Calculated properties

crystal & symmetry & case & method & remark & E$_{form}$ [eV] \\
\hline
CoNiZnZr & #216 & neutral $\mathrm{Ni_{Co}}$ defect, 32-atom cell, μ$_i$ = μ$_i$(pure element) & r2SCAN & doubtful: it includes the strain energy of another functional's geometry & -1.99 \\
CuPd$_2$Sn & #123 & neutral $\mathrm{Sn_{Pd}}$ defect, 32-atom cell, μ$_i$ = μ$_i$(pure element) & PBEsol & doubtful & 1.81 \\
CaY$_8$ & #139 & neutral $\mathrm{N_{i}}$ defect, 27-site supercell, μ_Y at the Y-rich limit & r2SCAN & - & -3.52 \\
Rh2ZnB & P21/m & neutral Zn vacancy, 32-atom cell, from the pure elements & r2SCAN & - & 2.00 \\
ordered Sr$_{0.5}$Ca$_{0.5}$Y$_2$S$_4$ & #160 & neutral $\mathrm{V_{S}}$ defect (next to 1 Ca, 1 Sr and 2 Y), 28-atom cell, μ$_i$ = μ$_i$(pure element) & PBEsol & - & 4.47 \\
Ba$_2$Ga$_4$PtZn$_3$ & #115 & neutral $\mathrm{V_{Ga}}$ defect (site 2 of 3), 30-atom cell, μ$_i$ = μ$_i$(pure element) & PBEsol & - & 1.04 \\
CdIn$_2$O$_6$Sn & #146 & neutral $\mathrm{Cd_{In}}$ defect (site 2 of 2), 30-atom cell, μ$_i$ = μ$_i$(pure element) & optB88-vdW & doubtful: it includes the strain energy of another functional's geometry & 2.89 \\
BeCdSSe & #156 & neutral $\mathrm{V_{S}}$ defect, 36-atom cell, μ$_i$ = μ$_i$(pure element) & PET-OMAD-S+D3(BJ) (machine-learned potential) & - & 3.57 \\
SnGe3 & R3m & neutral Ge-on-Sn antisite (site 1 of 2), 32-atom cell, Ge-rich & LDA & doubtful: it includes the strain energy of another functional's geometry & 0.36 \\
CuO$_4$Ru & #30 & neutral $\mathrm{Cu_{Ru}}$ defect, 24-atom cell, μ$_i$ = μ$_i$(pure element) & r2SCAN+rVV10 & - & 3.54 \\
BiSc$_5$Se$_4$ & #71 & neutral $\mathrm{V_{Sc}}$ defect (site 3 of 3), 30-atom cell, μ$_i$ = μ$_i$(pure element) & r2SCAN & - & 0.43 \\
YAgSeTe & Cmm2 & neutral Ag-on-Y antisite (next to 4 Se and 2 Te), 32-atom cell, from the pure elements & PET-MAD-S 1.6 (machine-learned potential) & - & 5.23 \\
HfK$_2$PbSe$_4$ & #10 & neutral $\mathrm{V_{Hf}}$ defect, 32-atom cell, μ$_i$ = μ$_i$(pure element) & HSE06 & doubtful: it includes the strain energy of another functional's geometry & 7.10 \\
Au$_2$BaO$_2$ & #141 & neutral $\mathrm{V_{Au}}$ defect, 30-atom cell, μ$_i$ = μ$_i$(pure element) & optB86b-vdW & doubtful: it includes the strain energy of another functional's geometry & 0.76 \\
Cu$_2$Sc$_5$ & #15 & neutral $\mathrm{Cu_{i}}$ defect, 28-site supercell, μ_Cu at the Cu-rich limit & HSE06 & doubtful: it includes the strain energy of another functional's geometry & 0.17 \\
Ga$_2$InTe$_4$ & #82 & neutral $\mathrm{V_{Te}}$ defect, 35-atom cell, μ$_i$ = μ$_i$(pure element) & r2SCAN & doubtful: this method may have relaxed the cell to another structure than the given one & -0.06 \\
B$_4$FeNb & #191 & neutral $\mathrm{O_{i}}$ defect, 24-atom cell, μ$_i$ = μ$_i$(pure element) & LDA & doubtful: it includes the strain energy of another functional's geometry & 2.76 \\
AuCaLaSn & #216 & neutral $\mathrm{Ca_{Sn}}$ defect, 32-atom cell, μ$_i$ = μ$_i$(pure element) & MS1 & doubtful: it includes the strain energy of another functional's geometry & 1.91 \\
Ge$_2$Mo$_3$SiTi$_3$ & #157 & neutral $\mathrm{Ti_{Ge}}$ defect, 27-atom cell, μ$_i$ = μ$_i$(pure element) & LDA & doubtful: it includes the strain energy of another functional's geometry & 1.68 \\
NiO$_{10}$Se$_2$V$_2$ & #2 & neutral $\mathrm{Va_{V}}$ defect, 30-atom cell, μ$_i$ = μ$_i$(pure element) & r2SCAN+rVV10 & - & 13.70 \\
AgAuSn & #216 & neutral $\mathrm{V_{Ag}}$ defect, 24-atom cell, μ$_i$ = μ$_i$(pure element) & r2SCAN+SOC & doubtful: it includes the strain energy of another functional's geometry & 0.53 \\
PtS$_4$Se$_3$Y$_8$ & #166 & neutral $\mathrm{B_{i}}$ defect, 32-atom cell, μ$_i$ = μ$_i$(pure element) & PET-MAD-S 1.6 (machine-learned potential) & - & 2.32 \\
BaCaTe$_3$Zn & #63 & neutral $\mathrm{V_{Te}}$ defect (6-fold site), 36-atom cell, μ$_i$ = μ$_i$(pure element) & LDA & doubtful: it includes the strain energy of another functional's geometry & 3.61 \\
Nb4Ru5Ir & P-1 & neutral Ir-on-Nb antisite (12-fold site), 30-atom cell, from the pure elements & r2SCAN+rVV10 & doubtful: it includes the strain energy of another functional's geometry & 0.86 \\